- Hf3Al2B4 (space group No. 155), +1.6% axial strain in the [1-100] direction: DFT-PBEsol DOS within ~0.2 eV of E_F 0.125 states/eV per atom, total energy per atom referenced to zero strain 2.764 meV atom⁻¹, uniaxial stress (+ tensile, − compressive) 4.510 GPa
- CsLi2Cl3 (space group Immm): SevenNet-0+D3(BJ) (machine-learned potential) (remark: doubtful: it relaxed to a cell whose proportions differ from the given one's by over 8%) atomic volume 23.8 Å^3/atom
- Ta3Pd2Zn (space group No. 99), lattice parameters set to Zr3Pd2Zn values: MGGAC DOS within ~0.2 eV of E_F 0.664 states/eV per atom
- WHfSi2 (space group No. 11): DFT-PBEsol atomic volume 15.3 Å^3/atom
- InAsS (space group No. 11): DFT-PBEsol G_VRH 31.34 GPa, E_Hill 80.48 GPa, Poisson's ratio (Voigt–Reuss–Hill average) 0.284, polycrystalline P-wave velocity 4.245 km/s, transverse elastic wave velocity in the polycrystal 2.331 km/s, Θ_D (elastic) 279.1 K
- Rb2CaZnF6 (space group Fm-3m): rev-vdW-DF2 ΔE_f -3.10 eV per atom
- TaW3Mo4 (space group No. 47), (100) biaxial strain, ε = -0.75%: OFR2 DOS within ~0.2 eV of E_F 0.509 states/eV per atom
- Hf2GeSb3 (space group No. 115): DFT-PBEsol bulk modulus K 103 GPa
- Lu2Ru3Pt (space group No. 166): DFT-PBEsol c33 319.6 GPa, c44 87.84 GPa, Poisson's ratio (Voigt–Reuss–Hill average) 0.332, polycrystalline P-wave velocity 4.628 km/s, transverse elastic wave velocity in the polycrystal 2.322 km/s, Θ_D (elastic) 302.0 K
- ZnSnF6 (space group No. 149): DFT (r2SCAN) (remark: without LO-TO splitting) ω_max(Γ) 603 cm⁻¹
- Ba2ZrSnO6 (space group P4/mmm): MS0 ΔE_f -2.99 eV per atom
- NaCaLaBr6 (space group No. 143): DFT (r2SCAN) total (electronic + ionic) dielectric constant 11.5